Computed values

[HSE06] Ag₂InBO₄ (space group #82): formation energy = -1.20 eV/atom
[DD-r²SCANH] gallium scandium oxide (GaScO₃) (space group #161): calculated band gap = 6.78 eV